Calculated properties

When the (110) surface of KBa3Zr2Nb2O12 (P-4m2) is calculated with DFT (r2SCAN), the surface energy γ is 1.14 J/m^2. We ran DFT (r2SCAN) on Mg2B2O5 (P-1) and found that its orientationally averaged coefficient of linear thermal expansion αL at room temperature from fully quasiharmonic r²SCAN calculations is 8.9 ppm/K, its proportion of the positive part of the thermal expansion coefficient α at room temperature cancelled by phonons with Grüneisen parameter γ < 0, from the r2SCAN functional is 0.00 %, its lowest linear thermal expansion coefficient in any direction at room temperature (r2SCAN) is 1.1 ppm/K, its r2SCAN linear thermal expansion coefficient (LTEC) along the direction of maximum expansion at room temperature is 19.2 ppm/K and its r2SCAN linear CTE along the least expanding axis at room temperature is 1.1 ppm/K.